RhZrGe [Pnma, no. 62], relaxed using the r2SCAN functional, b the shortest axis and c the longest | HSE06 | a-axis ρ₀λ figure of merit in the constant-mean-free-path approximation 24.1 ×10⁻¹⁶ Ω m² | ρλ along the b axis at constant λ 15.5 ×10⁻¹⁶ Ω m² | ρλ along the c axis at constant λ 15.0 ×10⁻¹⁶ Ω m² | product of bulk resistivity and electron mean free path ρ$_{0λ}$ (constant λ, conductivity averaged over directions) 17.4 ×10⁻¹⁶ Ω m²